Computed values

[PBEsol] La5CoSn (space group P4/mmm), Ni-on-Co substitution (Ni_Co), on 1 of 4 sublattice sites: energy of substitution = -0.31 eV
[SevenNet-l3i5 (machine-learned potential)] Cs2AuH5 (space group I4mm): formation enthalpy = -0.10 eV/atom
[HSE06] BaScCuSe3 (space group P21/m), (010) surface, 6.0 Å thin film: electron affinity = 3.09 eV
[HSE06] CaBe2N2 (space group I4/mcm), P-on-N substitution (P_N), on 1 of 16 sublattice sites: calculated widest band gap in the vicinity of the Fermi level = 3.128 eV, calculated energy gap between occupied and unoccupied states = 3.128 eV
[r2SCAN] LaIrSb (space group P-62m), (10-10) surface, 6.5 Å film: mean density of states in a window of roughly ±0.2 eV centred on E_F = 0.685 states/eV per atom
[PET-OMat-S (machine-learned potential)] K2OsRuO6 (space group R-3m): bulk modulus = 154 GPa
[CHGNet 0.3.0 (machine-learned potential)] CsSmS2 (space group R-3m): volume = 31.0 Å³/atom
[HSE06] YIr4Ga6 (space group I-42m), (001) surface, 4.6 Å thin film: mean density of states in a window of roughly ±0.2 eV centred on E_F = 0.515 states/eV per atom
[r²SCAN0] Cu2CdSnS4 (space group C2): calculated E_gap = 2.11 eV; vs lab value: Cu2CdSnS4 (stannite, I-42m): band gap = 1.29 eV (direct)
[GAM] PdAu3Ag5Sn3 (space group P3m1), neutral vacant Ag site (Va_Ag) (site 3 of 5), simulation box of 48 atoms: mean density of states in a window of roughly ±0.4 eV centred on E_F = 0.340 states/eV per atom
[r²SCAN+D3(BJ)] In6NP2As3 (space group P1), Sn-on-As substitution (Sn_As) (site 1 of 3), on 1 of 12 sublattice sites (remark: doubtful): energy of substitution = 1.95 eV
[r2SCAN] Ag5SnSe6 (space group C2/m), neutral antisite Se on the Ag sublattice (Se_Ag) (site 2 of 3), 36-atom cell, chemical potentials of the pure elements: E_f = 0.61 eV
[r2SCAN] Nb3Au2 (space group I4/mmm), Cr substituting for Au, 1 in 10: unit-cell edge length a = 3.393 angstrom, cell parameter along the c axis = 15.33 angstrom, mean dopant-site bond length (CN = 14) = 3.023 angstrom, lattice volume change on a per-atom basis = -0.231 %
[r2SCAN] ScPd5Ag2, (100)-cut slab, ~8 Å thick ({110} of the parent tetragonal lattice), outermost Ag replaced by Au: E_vac − E_F = 4.70 eV
[r²SCAN+D3(BJ)-ATM] Hg2NbF6 (space group P-31m): formation enthalpy = -2.55 eV/atom
[r2SCAN] ordered SnS1.2Se0.8, N-on-S substitution (N_S) (site 2 of 3) in a sheet, on 1 of 12 sublattice sites: total magnetic moment per cell = 1 Bohr magnetons, maximum local spin moment = 0.765 Bohr magnetons
[r²SCAN+rVV10] SrB2PbO6 (space group R-3), neutral vacant O site (Va_O), simulation box of 40 atoms: calculated widest band gap in the vicinity of the Fermi level = 1.844 eV, calculated energy gap between occupied and unoccupied states = 1.712 eV
[r2SCAN] Ca6Mg5Al (space group Immm), (100) surface, 8.2 Å film: mean density of states in a window of roughly ±0.2 eV centred on E_F = 0.796 states/eV per atom
[LDA] InAl2BAs4 (space group R3m), neutral As-on-Al antisite (site 2 of 2), 32-atom cell: total magnetic moment per cell = 0.000 Bohr magnetons, maximum local spin moment = 0.000 Bohr magnetons
[AM05] ordered HfGe1.5Si0.5N4 (space group Cm), Sb-on-Ge substitution (Sb_Ge) (3-fold site), on 1 of 6 sublattice sites (remark: doubtful: it includes the strain energy of another functional's geometry): energy of substitution = 2.01 eV
[r²SCAN+D3(BJ)] Nb3WSe8 (space group Cm), two-dimensional crystal, 2-layer slab: average nearest-neighbor distance = 2.567 angstrom, separation of the outermost nuclei along the surface normal = 9.768 angstrom, average layer spacing d_avg = 6.411 angstrom
[HSE06] GdRuO4 (space group P21/c), (001) surface, 3.6 Å thin film (remark: not the ground state): electron affinity = 4.05 eV
[r2SCAN] BaPtSnGe2 (space group I4mm), Pd-on-Pt substitution (Pd_Pt), on 1 of 5 sublattice sites: mean density of states in a window of roughly ±0.4 eV centred on E_F = 0.349 states/eV per atom
[PBEsol] Hf2TaAu (space group P4/mmm), (110) surface, 11.8 Å thin film: E_vac − E_F = 4.29 eV